First-principles data

HSE06 gives Al<sub>3</sub>Hf<sub>2</sub>NiPt<sub>2</sub>Ti [Amm2, no. 38] (remark: doubtful: the cell and its end members may not have kept one structure) an energy of mixing from Hf3Pt2NiAl3 and Ti3Pt2NiAl3 in the P-62m structure of 12.85 meV/atom.